Mg₃Y₃RhPd₂ (101̄0) (space group #189), 19.0 Å thick layer
functional: optPBE-vdW
work function: 3.29 eV

Hf₅Te₄ (110) (space group #87), 7.5 Å thick layer
functional: N12
work function: 3.19 eV

CoNiCuAl3 (space group P4mm), (110) surface, 6.1 Å film
functional: HSE06
remark: doubtful
work function: 4.74 eV

NiAs-type cobalt monoantimonide (112̄0) (space group #194), 3.8 Å thick layer
functional: PBEsol
work function: 4.64 eV

Co2Pt, (001) film, about 11 Å thick, with Fe for the outermost Co
functional: PBEsol
work function: 5.08 eV

Zr₃Al₂ (100) (space group #136), 15.2 Å thick layer
functional: r2SCAN
work function: 3.61 eV

PdNi₃ (112̄0) (space group #166), 6.4 Å thick layer
functional: LDA
work function: 4.60 eV

La₃Pt₂Si₄ (001) (space group #12), 8.3 Å thick layer
functional: OFR2
work function: 3.52 eV

Pt₂AgZn₂ (100) (space group #127), 7.3 Å thick layer
functional: r2SCAN+SOC
remark: doubtful: the k-mesh, or the interpolation on it, may be too coarse
work function: 4.75 eV

Ta₂Al (101) (space group #140), 13.9 Å thick layer
functional: r2SCAN
work function: 4.15 eV

OsAl, slab cut parallel to the (110) plane, film thickness ~11 Å
functional: PBEsol+SOC
work function: 4.97 eV

Pb₃S₂Te (010) (space group #15), 6.5 Å thick layer
functional: PBEsol
work function: 4.43 eV